Within GGA-PBEsol, Pb2Sb2O7 (Ima2) is found to have a theoretical density of 8.24 g/cm³ and an energy relative to the most stable decomposition products of 3 meV/atom.